Simulation summary

r2SCAN+SOC predicts that Pd₂HfLu (Pm, #6) (remark: doubtful: it includes the strain energy of another functional's geometry) has a mixing energy relative to LuPd and HfPd in the Cmcm structure of 19.69 meV per atom.